- FeNiTe [P-3m1, trigonal]: LDA (VWN) near-Fermi-level density of states (DOS, window half-width ≈ 0.2 eV) 0.757 states/eV per atom, spin polarisation in the vicinity of the Fermi level -12.88 %, maximum local spin moment 2.348 Bohr magnetons
- WIrCoCu [F-43m, cubic], at 2 gigapascals: DFT-LDA near-Fermi-level density of states (DOS, window half-width ≈ 0.2 eV) 0.752 states/eV per atom, average v_F 2.438 10⁵ m/s, spin polarisation in the vicinity of the Fermi level 21.56 %, maximum local spin moment 0.788 Bohr magnetons